- B33Fe62W5 glass: r2SCAN meta-GGA (remark: a learned potential made the glass) density 8.010 g/cm³, mean coordination 11.8, mean bond length 2.409 Å, formation energy -0.0102 eV/atom
- B18Co21Fe43P18 glass: r2SCAN meta-GGA (remark: a learned potential made the glass) density 7.041 g/cm³, mean coordination 11.3, mean bond length 2.424 Å, formation energy -0.117 eV/atom